First-principles data

BaSrW2O2N4 (No. 7); r2SCANh, of the electrons alone, at long wavelengths; linear birefringence: 0.388; index of refraction: 2.614